First-principles data

Within HSE06 + spin-orbit coupling, orthorhombic Ca₂BiIrO₈ in No. 65 (remark: The electrons are so heavy that they may hop rather than move in bands, which the calculation assumes) is found to have an intrinsic Seebeck coefficient at 600 K with DOS scattering of 1027 uV/K and an intrinsic Seebeck coefficient at 900 K with DOS scattering of 723 uV/K.

cubic TcC₃O₃Cl in No. 217 was studied in r²SCAN+rVV10, where its vibrational Helmholtz free energy at 50 K equals 98 meV per atom, its vibrational Helmholtz free energy at 100 K equals 95 meV per atom, its vibrational Helmholtz free energy at 200 K equals 82 meV per atom, its vibrational Helmholtz free energy at 298 K equals 63 meV per atom, its vibrational Helmholtz free energy at 600 K equals -30 meV per atom and its vibrational Helmholtz free energy at 1000 K equals -204 meV per atom.